First-principles data

crystal & space group & functional & result \\
\hline
B$_2$U & P6/mmm & r2SCAN & single-crystal elastic constant C11 451 GPa; single-crystal elastic constant C12 43.2 GPa; single-crystal elastic constant C13 98.8 GPa; single-crystal elastic constant C33 464 GPa; single-crystal elastic constant C44 251 GPa \\
AuGa$_2$MgSr & Imm2 & r2SCAN & single-crystal elastic constant C44 35.8 GPa; single-crystal elastic constant C55 33.6 GPa; single-crystal elastic constant C66 28.7 GPa \\
MoV$_2$ & C2/m & r2SCAN & single-crystal elastic constant C44 36.4 GPa; single-crystal elastic constant C55 66.0 GPa; single-crystal elastic constant C66 32.5 GPa; single-crystal elastic constant C15 28.4 GPa; single-crystal elastic constant C25 2.3 GPa; single-crystal elastic constant C35 -21.8 GPa \\
Sc$_2$Zr$_3$ & R$\bar{3}$m & r2SCAN & single-crystal elastic constant C11 123 GPa; single-crystal elastic constant C12 52.4 GPa; single-crystal elastic constant C13 40.3 GPa; single-crystal elastic constant C33 131 GPa; single-crystal elastic constant C44 24.2 GPa; single-crystal elastic constant C14 -15.8 GPa \\
C$_4$H$_6$Ag$_2$F$_6$O$_7$S$_2$ & P$\bar{1}$ & r2SCAN+rVV10 & single-crystal elastic constant C11 25.6 GPa; single-crystal elastic constant C12 17.4 GPa; single-crystal elastic constant C13 10.9 GPa; single-crystal elastic constant C22 29.0 GPa; single-crystal elastic constant C23 10.3 GPa; single-crystal elastic constant C33 32.5 GPa \\
Mo$_5$Ti$_4$ & C2/m & r2SCAN & single-crystal elastic constant C46 17.3 GPa \\
Ta$_4$Ti$_2$W$_3$ & P$\bar{3}$m1 & r2SCAN & single-crystal elastic constant C11 306 GPa; single-crystal elastic constant C12 172 GPa; single-crystal elastic constant C13 169 GPa; single-crystal elastic constant C33 272 GPa; single-crystal elastic constant C44 72.1 GPa; single-crystal elastic constant C14 -2.0 GPa \\
Sc4CO3 & Pm-3m & r2SCAN & single-crystal elastic constant C11 400 GPa; single-crystal elastic constant C12 83.1 GPa; single-crystal elastic constant C44 129 GPa \\
BaFeCoP2 & I-4m2 & r2SCAN & single-crystal elastic constant C11 146 GPa; single-crystal elastic constant C12 7.5 GPa; single-crystal elastic constant C13 46.4 GPa; single-crystal elastic constant C33 118 GPa; single-crystal elastic constant C44 49.5 GPa; single-crystal elastic constant C66 62.3 GPa \\
Al$_2$CoCuPt$_2$Ti$_2$ & P$\bar{4}$m2 & r2SCAN & single-crystal elastic constant C11 311 GPa; single-crystal elastic constant C12 80.0 GPa; single-crystal elastic constant C13 162 GPa; single-crystal elastic constant C33 224 GPa; single-crystal elastic constant C44 111 GPa; single-crystal elastic constant C66 26.8 GPa \\
Rh$_4$Y$_3$Zr & P4/mmm & r2SCAN & single-crystal elastic constant C11 181 GPa; single-crystal elastic constant C12 96.1 GPa; single-crystal elastic constant C13 109 GPa; single-crystal elastic constant C33 165 GPa; single-crystal elastic constant C44 39.4 GPa; single-crystal elastic constant C66 37.9 GPa \\
B$_6$Fe$_3$Tb$_4$ & C2/m & r2SCAN & single-crystal elastic constant C11 283 GPa; single-crystal elastic constant C12 38.5 GPa; single-crystal elastic constant C13 38.4 GPa; single-crystal elastic constant C22 283 GPa; single-crystal elastic constant C23 24.8 GPa; single-crystal elastic constant C33 178 GPa \\